{"compound": "cubic Co2Hf", "space_group": "Fd-3m, No. 227", "system": "substitutional Ni impurity at the Co site (NiCo), 1/16 substitution", "method": "DFT-r2SCAN", "remark": "doubtful", "total magnetization of the cell [Bohr magnetons]": 14.21}
{"compound": "trigonal ordered In0.25Ga0.75Te", "space_group": "P3m1, No. 156", "system": "substitutional Pb impurity at the Ga site (PbGa) (site 1 of 3), 1/12 substitution", "method": "DFT (LDA)", "remark": "doubtful: the moment doesn't fit the electron count, so bands are partly filled on this k-mesh", "total magnetization of the cell [Bohr magnetons]": 0.601, "max. atomic spin moment ms [Bohr magnetons]": 0.099}
{"compound": "orthorhombic Al5GaAs6", "space_group": "Pmm2, No. 25", "system": "neutral As vacancy (VAs) (site 2 of 4), 24 atoms per supercell", "method": "DFT-PBE", "remark": "doubtful", "total magnetization of the cell [Bohr magnetons]": 0.224, "max. atomic spin moment ms [Bohr magnetons]": 0.025}
{"compound": "MnSb2F12", "system": "substitutional Sn impurity at the Sb site (SnSb) in a sheet, Sn doping level: 25%", "method": "DFT-PBEsol", "total magnetization of the cell [Bohr magnetons]": 9, "max. atomic spin moment ms [Bohr magnetons]": 3.764}